Calculated properties

optB88-vdW//rev-vdW-DF2 gives Ni(iPr-dad)2 adsorbed on Ni/Si-terminated NiSi(111) precovered with 2.6 Si per nm² (1.54 nm² cell, iPr-dad: 1,4-diisopropyl-1,4-diazabutadiene) (remark: the same calculation in rev-vdW-DF2 missed its lab check on clean surfaces; it binds differently on the clean surface) a ΔE_ads relative to the clean surface (positive = weaker adsorption) of -0.02 eV. a mean-field microkinetic model on RPBE//rev-vdW-DF2 (worse than guessing on published processes) predicts that a three-step thermal ALD cycle Ru(chd)(CO)3 → O3 → H2 depositing Ru on Ru(10-11) (doses: 10 Pa for 2 s then 100 Pa for 10 s then 100 Pa for 10 s, with 5 s purges, chd: 1,3-cyclohexadiene) (remark: this model missed its lab check; the precursor already loosens a ligand as it lands; the model has no sink for the precursor's carbon, so any that stays limits growth; no sign that the precursor is stable; saturation is unsure, as dense layers rebuild the surface) has a high-temperature end of the ALD window for a scan from 50 to 400 °C of 50 °C. ωB97M-V/SMD//B3LYP-D4 with 12 explicit outer waters gives the aqueous species Zr(C6H5O7)(OH)2(H2O)2⁻ (capped octahedral, singlet, ligand bound by 1 alcohol O and 2 carboxyl O, protonated at carboxyl O; ligand, in any protonation state: citrate) a combined IAO charge of all outer-sphere H2O molecules of -0.22 e. r2SCAN+rVV10 predicts that V_O defect in the interface region of HfO2 on Ge(001) (0.4 Å into the amorphous HfO2 from interface 1, the upper (001) face of Ge against HfO2, total charge 0, reaction: the O vacancy + H2 → 2 H on its cations) (remark: one path at one site in one model; the bonds that change differ from those named; not checked against measurements) has an energy of the initial state with respect to the neutral site plus free H2 of -0.07 eV, an apparent reaction barrier measured from the isolated neutral site and gaseous H2 of 1.24 eV and a formation energy of the final state from the neutral site and gas-phase H2 of -0.54 eV.